[hybrid DFT (HSE06)] an O vacancy with added H and OH near the interface of SiO2 on Si(001) (model 3), 0.3 Å into the Si from interface 1 (remark: one site in one model; shallow levels aren't counted; a lower structure may be missing): stable charge across the gap of Si = 0.00 e
[hybrid DFT (HSE06)] H_i in the interfacial region of Si2N2O on Si(001), 1.0 Å into Si from interface 1, 1 Si bonds at q = +1, 1 Si bonds at q = -1 (remark: one site in one model; shallow levels aren't counted; includes a wider rearrangement of the stack): stable charge across the gap of Si = 1 e
[hybrid DFT (HSE06)] a Si dangling bond (backed by two Si and one O) with added NH2 near the interface of HfO2/SiO2 on Si(001), 0.5 Å into the Si from interface 4, the lower (001) face of Si against SiO2 (remark: one site in one model; shallow levels aren't counted; a lower structure may be missing; its depth differs with its charge): stable charge across the gap of Si = 0.00 e
[HISS] O-vacancy–2H complex near the interface of a Si4O5N2 overlayer on Si(001), 0.6 Å deep in Si, measured from interface 2 (remark: one site in one model; shallow levels aren't counted; a nearby site is lower; a lower state of another sort isn't counted): stable charge across the gap of Si = 0.00 e